Crystal	Space group	Functional	Remark	ΔE_mix vs. Fm-3m ScS and Fm-3m MnS [meV per atom]
ScMn2S3	Immm	DFT-LDA	doubtful: it includes the strain energy of another functional's geometry	-1.239